Computed values

MgYAl, (10-10) film, about 9 Å thick, with Sc for the outermost Y
functional: DFT (PBEsol)
workfunction: 3.9 eV

(001)-oriented AgYSe2 surface in P212121, film 20.4 angstroms in thickness
functional: HSE03
calculated minimum direct band gap: 1.955 eV

GaInCu6 in P-6m2
functional: DFT-LDA
average DOS within approximately ±0.4 eV of the Fermi level: 0.310 states/eV per atom

NiFe2Mn in P3m1
functional: PBEsol+DMFT
calculated E_gap: 0.0 eV